With r2SCAN + Boltzmann transport with a constant mean free path, we obtain for tetragonal BaPdSi3 (space group I4mm, No. 107) (r²SCAN geometry) (remark: not checked against measurements) a three-axis-averaged transverse orbital Δρ/ρ(0) at Bℓ = 100 T nm (ℓ the mean free path) of 1.2 %, a three-axis-averaged transverse orbital Δρ/ρ(0) at Bℓ = 1000 T nm (ℓ the mean free path) of 36 %, a three-axis-averaged longitudinal orbital magnetoresistance at Bλ = 100 T·nm of 0.63 % and a three-axis-averaged longitudinal orbital magnetoresistance at Bλ = 1000 T·nm of 15 %.
With PBEsol + Boltzmann transport with a constant mean free path, we obtain for orthorhombic La2Zn5Sn (space group Cmcm, No. 63) (after r2SCAN structural relaxation, unit cell with a < c < b) (remark: not checked against measurements) a three-axis-averaged transverse orbital Δρ/ρ(0) at Bℓ = 100 T nm (ℓ the mean free path) of 3.5 %, a three-axis-averaged transverse orbital Δρ/ρ(0) at Bℓ = 1000 T nm (ℓ the mean free path) of 78 %, a three-axis-averaged longitudinal orbital magnetoresistance at Bλ = 100 T·nm of 1.8 % and a three-axis-averaged longitudinal orbital magnetoresistance at Bλ = 1000 T·nm of 30 %.